Calculated properties

According to HSE06, GaSi₂As (space group I4̄2d) has a calculated least direct gap of 1.20 eV.
At the HSE06 level, sodium orthoborate (space group P6̄2m) shows a calculated least direct gap of 5.44 eV.
According to HSE06, LiAcSe₂ (space group P3m1) has a calculated least direct gap of 3.71 eV.
According to HSE06, HfZr2Ir3Sb3 (space group P3m1) has a calculated least direct gap of 2.15 eV.
According to HSE06, Ba₂BN₂Br (space group R3̄m) has a calculated least direct gap of 3.99 eV.
At the r2SCAN+rVV10 level, TaNS (space group P63mc) shows a calculated least direct gap of 1.49 eV.
According to r2SCAN+rVV10, Cs₂HfAl₂As₄ (space group P4₂/mcm) has a calculated least direct gap of 1.57 eV.
At the HSE06 level, Al₂SeS₂ (space group C2/m) shows a calculated least direct gap of 1.55 eV, a density of 3.30 g/cm³ and an energy above competing phases of 85 meV/atom.
According to HSE06, γ-Bi₂MoO₆ has a calculated least direct gap of 3.14 eV and a calculated band gap with spin-orbit coupling of 3.10 eV. Measurements on it find an optical gap of 2.66 eV (powder, microspheres, Tauc plot).
According to HSE06, cubic cesium calcium chloride has a calculated least direct gap of 6.98 eV.
According to HSE06, CeZnPN (space group R3̄m) has a calculated least direct gap of 1.27 eV.
According to HSE06, BeB₂C₂ (space group Imm2) has a calculated least direct gap of 1.61 eV.